trigonal MgCa2Te3 (P-3m1) by DFT (LDA) → hole mass (harmonic mean over directions) 0.318 m_e
trigonal Al3GaAsSb3 (P3m1) by optB88-vdW → volume 28.5 Å³ per atom